Calculated properties

Ti₅Pd [Cmmm], under uniaxial strain of +1% in the [100] direction / MEAM (force field) / longitudinal stress in uniaxial tension (+) or compression (−) 0.841 GPa
Sr₂FeO₂F₂ [I4/mmm], under uniaxial strain of -2.4% in the [110] direction / r²SCAN (remark: doubtful: two programs disagree under PBEsol) / longitudinal stress in uniaxial tension (+) or compression (−) -4.533 GPa
Ra₂LaSbO₆ [R-3], under uniaxial strain of +0.75% in the [11-20] direction / r²SCAN / longitudinal stress in uniaxial tension (+) or compression (−) 1.110 GPa
ordered MgScMo₀.₅W₀.₅O₄ [C2/m], under uniaxial strain of +1.5% in the [010] direction / r²SCAN (remark: not the ground state) / longitudinal stress in uniaxial tension (+) or compression (−) 3.223 GPa
AlBN₂ [Pm], under uniaxial strain of -1% in the [100] direction / LDA (remark: doubtful: it relaxed to a cell whose proportions differ from the given one's by over 8%) / longitudinal stress in uniaxial tension (+) or compression (−) 9.909 GPa
Au3Cu [Pm-3m], -4.5% uniaxial strain along [111] / GGA-PBEsol / longitudinal stress in uniaxial tension (+) or compression (−) -6.382 GPa
Al2BP2As [I-4m2], +2% uniaxial strain along [100] / PBEsol+D3(BJ) / longitudinal stress in uniaxial tension (+) or compression (−) 2.896 GPa
LaAgOSe [P4/nmm], under uniaxial strain of -2% in the [001] direction / PBEsol+D3 / longitudinal stress in uniaxial tension (+) or compression (−) -1.433 GPa